Within r²SCAN+U+rVV10, FeSbO2Cl (space group P1) is found to have an O 2p electron count per atom (filled states) of 5.1, a band center ε_2p − E_VBM of occupied O states of -4.29 eV, a Cl 3p electron count per atom (filled states) of 5.6 and a band center ε_3p − E_VBM of occupied Cl states of -3.29 eV.